Within PBEsol + Landauer transport, the Σ5 (210)[001] symmetric tilt grain boundary in fcc Ir (remark: the same calculation in r2SCAN missed its lab check) is found to have a specific resistance of 0.450 fΩ m², a mean electron reflection probability of 48.2 % and a Landauer conductance per area of 1.070 ×10¹⁵ S/m².
Within r2SCAN+rVV10, the 16-cation-layer rutile (P42/mnm) TiO₂(001) slab in vacuum (bare) (remark: not checked against measurements) is found to have a spacing between cation layers 1 and 2 (counted from the surface, mean of both faces) of 0.835 Å, a spacing between cation layers 2 and 3 (counted from the surface, mean of both faces) of 2.026 Å, a spacing between cation layers 3 and 4 (counted from the surface, mean of both faces) of 1.101 Å, a spacing between cation layers 4 and 5 (counted from the surface, mean of both faces) of 1.806 Å, a spacing between cation layers 5 and 6 (counted from the surface, mean of both faces) of 1.215 Å and a spacing between cation layers 6 and 7 (counted from the surface, mean of both faces) of 1.719 Å.
Within r2SCAN+rVV10, P21/c HfO₂ co-doped with 6.25% Y and 6.25% Sc on the cation sublattice, charge-compensated by vacancies on 3.12% of O sites (stress-free, one quasi-random Hf28Y2Sc2O62 cell) is found to have an effective coordination number of O of 3.4 and a mean bond length of O of 2.127 Å.
Within scalar-relativistic CCSD(T), the isolated neutral Na–Cl diatomic system (lowest electronic state found, relative to the separate atoms) (remark: not checked against measurements) is found to have an interaction energy (1.5 Å apart) of 5.408 eV, an interaction energy (1.6 Å apart) of 2.195 eV, an interaction energy (1.8 Å apart) of -1.633 eV and an interaction energy (2 Å apart) of -3.336 eV.